DFT results

r²SCAN gives Li6NBr3 (P21/c) a formation energy per atom of -1.23 eV/atom.

r2SCAN+rVV10 gives triclinic C15H16N2S (P-1, no. 2) an average Bader volume of C of 10.4 Å3, an average Bader volume of H of 6.4 Å3, an average Bader volume of N of 13.3 Å3 and an average Bader volume of S of 31.4 Å3.